First-principles data

BaSrBiSbO6 in Cm
functional: DFT-PBEsol
volume: 15 Å³/atom